Calculated properties

Within r2SCAN on r2SCAN+rVV10 geometries, the reaction Si-CH3 + H2 → Si-H + CH4 of one molecule with one Si-CH3 bond in p-OSG (SiCOH) with 2 CH3 per 3 Si (cell composition Si$_{27}$C$_{18}$O$_{45}$H$_{54}$) (lowest found in a search over such bonds) (remark: barely checked against measurements; the glass is a bond-switching model; probably about 0.2 eV too low, to judge by coupled cluster on molecules) is found to have a barrier height ΔE‡ relative to the infinitely separated molecule and glass of 2.96 eV.
Within ωB97M-V//r2SCAN+rVV10, the reaction O-H* + Hf(OtBu)4 → O-Hf(OtBu)3* + tBuOH (Hf(OtBu)4 = tetrakis(tert-butoxo)hafnium) at a full inhibitor layer of trimethoxy(propyl)silane (bound by Si(nPr)(OMe)3 + H* → SiC5H13O2* + CH4O; 2.8 per nm²), less one molecule per cell, on amorphous SiO2 with 4.1 OH per nm² (1.45 nm² cell) (remark: not checked against measurements; one patch of a glass that a learned potential made; the slab has a lower form) is found to have an E$_{TS}$ relative to the separated reactants of 0.29 eV, a reaction energy with the products still adsorbed, referenced to the separated reactants of -0.18 eV and a reaction energy including product desorption, relative to the separated reactants of 0.18 eV.
The reaction [C2H3O2]* + Ti(NMe2)4 → NMe2* + [C2H3O2]Ti(NMe2)3 (Ti(NMe2)4 = tetrakis(dimethylamido)titanium) at a full inhibitor layer of acetic acid (bound by AcOH + NH2* → C2H3O2* + NH3; 4.3 per nm²), less one molecule per cell, on a-Si$_{3}$N$_{4}$ surface bearing 4.3 NH$_{2}$ groups and 4.3 NH groups per nm² (1.16 nm² cell) was studied in r2SCAN+rVV10 (remark: not checked against measurements; its edge-sharing tetrahedra may be unusually reactive; one patch of a glass that a learned potential made; the slab has a lower form), where its E$_{TS}$ relative to the separated reactants equals 1.94 eV, its E$_{a}$ from the adsorbed state equals 2.82 eV, its reaction energy with the products still adsorbed, referenced to the separated reactants equals -1.17 eV and its reaction energy including product desorption, relative to the separated reactants equals -0.75 eV.
The reaction Si2Cl6 → Si(SiCl3)Cl2* + Cl* at a full inhibitor layer of aniline (bound by aniline → C6H6N* + ½ H2; 2.0 per nm²) on bare W(110) (1.48 nm² cell) was studied in r2SCAN+rVV10 (remark: not checked against measurements; from a constrained structure, not a true saddle; other bonds change too), where its E$_{TS}$ relative to the separated reactants equals -2.34 eV, its E$_{a}$ from the adsorbed state equals 0.08 eV and its E$_{TS}$(inhibited) − E$_{TS}$(uninhibited), each at its best site equals -1.60 eV.
Within optB88-vdW//r2SCAN+rVV10, the reaction O-H* + HfCp(NMe2)3 → O-Hf(C5H5)(NMe2)2* + HNMe2 (HfCp(NMe2)3 = (cyclopentadienyl)tris(dimethylamido)hafnium) at a full inhibitor layer of HCOOH (bound by HCOOH + OH* → CHO2* + H2O; 6.7 per nm²), less one molecule per cell, on amorphous HfO$_{2}$ surface bearing 6.7 OH groups per nm² (1.19 nm² cell) (remark: not checked against measurements; a lower path may exist; a surface atom is drawn up, over an unknown barrier; one patch of a glass that a learned potential made; other bonds change too; the top may be a constrained point on the way into the layer) is found to have an E$_{TS}$ relative to the separated reactants of 0.90 eV and an E$_{TS}$(inhibited) − E$_{TS}$(uninhibited), each at its best site of 2.63 eV.
Within r2SCAN+rVV10, the reaction Mo(MeCp)(CO)2(NO) → O* + C8H7MoNO2* (Mo(MeCp)(CO)2(NO) = dicarbonyl(methylcyclopentadienyl)(nitrosyl)molybdenum) at a full inhibitor layer of acetic acid (bound by AcOH → C2H3O2* + ½ H2; 5.6 per nm²), less one molecule per cell, on clean TiN(100) surface (1.78 nm² cell) (remark: not checked against measurements) is found to have an E$_{TS}$ relative to the separated reactants of -0.88 eV and an E$_{TS}$(inhibited) − E$_{TS}$(uninhibited), each at its best site of 1.63 eV.
The reaction HfCp(NMe2)3 → Hf(C5H5)(NMe2)2* + NMe2* (HfCp(NMe2)3 = (cyclopentadienyl)tris(dimethylamido)hafnium) at a full inhibitor layer of benzenethiol (bound by PhSH → C6H5* + S* + ½ H2; 1.9 per nm²) on Ru(0001) (clean surface) (1.57 nm² cell) was studied in rev-vdW-DF2//r2SCAN+rVV10 (remark: not checked against measurements; from a constrained structure, not a true saddle; the inhibitors move aside, over an unknown barrier), where its E$_{TS}$ relative to the separated reactants equals 1.23 eV, its E$_{a}$ from the adsorbed state equals 2.03 eV and its E$_{TS}$(inhibited) − E$_{TS}$(uninhibited), each at its best site equals 3.00 eV.
Within rev-vdW-DF2//r2SCAN+rVV10, the reaction O-H* + HfCl4 → O-HfCl3* + HCl at a full inhibitor layer of butylphosphonic acid (bound by BuPO3H2 + OH* → PC4H10O3* + H2O; 4.5 per nm²), less one molecule per cell, on hydroxylated monoclinic ZrO$_{2}$($\bar{1}$11) facet bearing 4.5 bridging OH groups per square nanometer (1.33 nm² cell) (remark: not checked against measurements; from a constrained structure, not a true saddle; the reference layer relaxed to a lower form; the true top may be higher) is found to have an E$_{TS}$ relative to the separated reactants of 0.50 eV, an E$_{a}$ from the adsorbed state of 0.92 eV and an E$_{TS}$(inhibited) − E$_{TS}$(uninhibited), each at its best site of 2.46 eV.
Within RPBE//r2SCAN+rVV10, the reaction HexSH → C6H13S* + H* (by S-H scission; HexSH = hexanethiol) on Cu(111) (clean surface) (0.88 nm² cell) (remark: r2SCAN+rVV10 missed its lab check on barriers) is found to have an E$_{TS}$ relative to the separated reactants of 0.90 eV.
Within optB88-vdW//r2SCAN+rVV10, the reaction PhCOOH → C7H5O2* + H* (by O-H scission; PhCOOH = benzoic acid) on amorphous Al$_{2}$O$_{3}$ surface bearing 7.2 OH groups per nm² (1.11 nm² cell) (remark: r2SCAN+rVV10 missed its lab check on barriers; one patch of a glass that a learned potential made; other bonds change too; the slab has a lower form) is found to have an E$_{TS}$ relative to the separated reactants of -1.29 eV.
Within optB88-vdW//r2SCAN+rVV10, the reaction MoCp2H2 → C10H11Mo* + H* (by C-H scission; MoCp2H2 = bis(cyclopentadienyl)dihydridomolybdenum) at a full inhibitor layer of acetylacetone (enol) (bound by Hacac → C5H7O2* + ½ H2; 3.3 per nm²) on Mo(110) (clean surface) (1.54 nm² cell) (remark: not checked against measurements; a higher saddle may lie on the way) is found to have an E$_{TS}$ relative to the separated reactants of 3.16 eV, an E$_{a}$ from the adsorbed state of 3.90 eV and an E$_{TS}$(inhibited) − E$_{TS}$(uninhibited), each at its best site of 5.72 eV.
Within optB88-vdW//r2SCAN+rVV10, the reaction MoO2Cl2 → MoO2Cl* + Cl* (opening one of the surface's Si-Si bonds) on Si(100)-(2×1), with one H on each dimer atom (1.18 nm² cell) (remark: r2SCAN+rVV10 missed its lab check on barriers; a lower path may exist; a spin crossing wasn't calculated; other bonds change too) is found to have an E$_{TS}$ relative to the separated reactants of 0.65 eV and a highest energy barrier from a minimum lying on the path itself of 1.48 eV.
The reaction [C5H7O2]* + MoCl5 → Cl* + [C5H7O2]MoCl4* at a full inhibitor layer of acetylacetone (enol) (bound by Hacac + OH* → C5H7O2* + H2O; 2.0 per nm²) on amorphous TiO2 with 4.1 OH per nm² (1.46 nm² cell) was studied in optB88-vdW//r2SCAN+rVV10 (remark: not checked against measurements; from a constrained structure, not a true saddle; one patch of a glass that a learned potential made; the constraint may raise the top), where its E$_{TS}$ relative to the separated reactants equals -0.71 eV and its E$_{a}$ from the adsorbed state equals 0.38 eV.
Within r2SCAN on r2SCAN+rVV10 geometries, the reaction Si-CH3 + H2 → Si-H + CH4 of one molecule with one Si-CH3 bond in Si$_{30}$C$_{10}$O$_{55}$H$_{30}$ model of organosilicate glass (SiCOH) with a methyl-to-silicon ratio of 1:3 (at one 1.84 Å bond picked for a low transition state, with the attacked Si bonded to 3 O and 1 C, and the leaving C to 3 H and 1 Si at angles of 109°, 110° and 115° to the bond) (remark: barely checked against measurements; the glass is a bond-switching model; other bonds change too; probably about 0.2 eV too low, to judge by coupled cluster on molecules) is found to have a barrier height ΔE‡ relative to the infinitely separated molecule and glass of 2.94 eV and a ΔE‡ relative to the molecule's lowest minimum beside the bond of 2.95 eV.
The reaction [C6H6N]* + Ru(tmm)(CO)3 → [C6H6N]Ru(tmm)(CO)2* + CO (Ru(tmm)(CO)3 = tricarbonyl(trimethylenemethane)ruthenium) at a full inhibitor layer of aniline (bound by aniline + OH* → C6H6N* + H2O; 3.9 per nm²) on amorphous Ta2O5 with 4.7 OH per nm² (1.27 nm² cell) was studied in ωB97M-V//r2SCAN+rVV10 (remark: not checked against measurements; one patch of a glass that a learned potential made; the slab has a lower form), where its E$_{TS}$ relative to the separated reactants equals 1.45 eV, its E$_{a}$ from the adsorbed state equals 2.08 eV, its reaction energy with the products still adsorbed, referenced to the separated reactants equals 1.43 eV and its reaction energy including product desorption, relative to the separated reactants equals 1.43 eV.
The reaction Ru(tmm)(CO)3 → C7H5O3Ru* + H* (by C-H scission; Ru(tmm)(CO)3 = tricarbonyl(trimethylenemethane)ruthenium) at a full inhibitor layer of ethanol (bound by EtOH → C2H5O* + ½ H2; 5.4 per nm²) on Co(0001) (clean surface) (1.47 nm² cell) was studied in optB88-vdW//r2SCAN+rVV10 (remark: not checked against measurements; an unconfirmed saddle; the inhibitors move aside, over an unknown barrier), where its E$_{TS}$ relative to the separated reactants equals 1.29 eV, its E$_{a}$ from the adsorbed state equals 1.77 eV and its E$_{TS}$(inhibited) − E$_{TS}$(uninhibited), each at its best site equals 3.25 eV.